DFT results

Calculations on LaAg2BiO2Se2 in P4mm with PBEsol yield a bulk elastic modulus of 79 GPa.